DFT results

rutile molybdenum dioxide(110) surface in P4<sub>2</sub>/mnm, film 13.9 angstroms in thickness; HISS; theoretical band-gap energy: 0.00 eV
tetragonal BaLaTi<sub>2</sub>O<sub>5</sub> in P4/mmm, La<sub>i</sub><sup>0</sup>, supercell size: 36 atoms; HSE; DOS within ~0.4 eV of E<sub>F</sub>: 0.251 states/eV per atom
Heusler TaCo<sub>2</sub>Al, Ni<sub>Co</sub>, 1-in-16 replacement; r²SCAN; energy of substitution: 0.12 eV
La2Co2Pb3GeSi2 in C2; GGA-PBEsol; bulk modulus: 85 GPa